Ti2ZnN MAX phase by PBEsol => density 5.70 g/cm³, energy above competing phases 42 meV/atom, states at Fermi level 0.52 per eV per atom
(111) Co21Ge2B6 surface in No. 225 by r2SCAN => surface energy 2.17 J/m2